Simulation summary

ScPt3B [Pm-3m]
functional: r2SCAN meta-GGA
ΔH_f: -0.68 eV atom⁻¹

CoNi2Cu2 [R3m]
functional: PET-OMat-S (machine-learned potential)
ΔH_f: 0.03 eV atom⁻¹

FeMg2TaO6 [Fm-3m]
functional: DFT (PBEsol)
ΔH_f: -2.00 eV atom⁻¹

Sr2WTeO8 [I-4]
functional: DFT (PBE)
remark: doubtful: it includes the strain energy of another functional's geometry
ΔH_f: -2.20 eV atom⁻¹

Co2PtPd2Si5 [P4mm]
functional: PET-OMat-S (machine-learned potential)
ΔH_f: -0.28 eV atom⁻¹

RuFe [Pm-3m]
functional: SevenNet-0 (machine-learned potential)
ΔH_f: 0.05 eV atom⁻¹

Ce3HfO8 [P4/mmm]
functional: DFT (PBE)
ΔH_f: -3.43 eV atom⁻¹

SnTi5N8 [R-3m]
functional: MACE-MPA-0 (machine-learned potential)
ΔH_f: -1.06 eV atom⁻¹

Pb2SnTiO6 [P4/mmm]
functional: revPBE
ΔH_f: -1.75 eV atom⁻¹

Cu2CdSnO4 [P312]
functional: DFT (PBEsol)
ΔH_f: -1.01 eV atom⁻¹

Ga3As2Sb [I-4m2]
functional: r²SCAN+D3(BJ)
remark: doubtful: it includes the strain energy of another functional's geometry
ΔH_f: -0.34 eV atom⁻¹

B2NSb [P-6m2]
functional: PBE+rVV10L
ΔH_f: 1.62 eV atom⁻¹

In4As2NSb [Pm]
functional: DFT (PBEsol)
remark: doubtful: it includes the strain energy of another functional's geometry
ΔH_f: 0.02 eV atom⁻¹

ordered Ge0.125Si0.875C [Pm]
functional: TPSS
remark: doubtful: it includes the strain energy of another functional's geometry
ΔH_f: -0.28 eV atom⁻¹

HfPtSi [F-43m]
functional: DFT-LDA
ΔH_f: -1.04 eV atom⁻¹

Mg6S3SeTe2 [P3m1]
functional: PET-OMAD-S (machine-learned potential)
ΔH_f: -1.15 eV atom⁻¹

MgCd2Cu2HgO6 [Cm]
functional: DFT (PBEsol)
ΔH_f: -0.93 eV atom⁻¹

VSiC2 [P63mc]
functional: DFT (PBEsol)
ΔH_f: 0.14 eV atom⁻¹

MnCoTe2 [P-3m1]
functional: PET-OMat-S (machine-learned potential)
ΔH_f: -0.10 eV atom⁻¹

Ga3AlAs2Bi2 [Cm]
functional: DFT-LDA
remark: doubtful: it includes the strain energy of another functional's geometry
ΔH_f: -0.08 eV atom⁻¹

ilmenite CdSnO3 [R-3]
functional: r2SCAN meta-GGA
ΔH_f: -1.67 eV atom⁻¹

TaZrSe4 [P2/m]
functional: PBE+D3(BJ)
ΔH_f: -1.05 eV atom⁻¹

CaHg2P2 [I4/mmm]
functional: DFT-LDA
ΔH_f: -0.31 eV atom⁻¹

LuBiO3 [I4/mcm]
functional: PW91
remark: doubtful: it includes the strain energy of another functional's geometry
ΔH_f: -1.63 eV atom⁻¹

Mg3P2 [Pn-3m]
functional: rSCAN
remark: doubtful: it includes the strain energy of another functional's geometry
ΔH_f: -0.64 eV atom⁻¹
measured: Mg3P2 (Ia-3): formation enthalpy = -464.6 kJ/mol (298 K, relative to white phosphorus)

Al4PAs2Sb [R3m]
functional: PBEsol+D3(BJ)-ATM+SOC
ΔH_f: -0.29 eV atom⁻¹

TaVSi2 [R-3m]
functional: DFT (PBEsol)
ΔH_f: -0.06 eV atom⁻¹

PbLa3As3S [P-6m2]
functional: RPBE
remark: doubtful: it includes the strain energy of another functional's geometry
ΔH_f: -1.05 eV atom⁻¹

IrCo2NiGe4 [P4/mmm]
functional: PET-OMat-S (machine-learned potential)
ΔH_f: -0.02 eV atom⁻¹

Ti2NbN2 [R3m]
functional: PET-OMAD-S (machine-learned potential)
ΔH_f: -1.53 eV atom⁻¹

TaCrCN [R3m]
functional: DFT (PBEsol)
ΔH_f: -0.63 eV atom⁻¹

MgCuO2 [P-6m2]
functional: DFT-LDA
ΔH_f: -1.72 eV atom⁻¹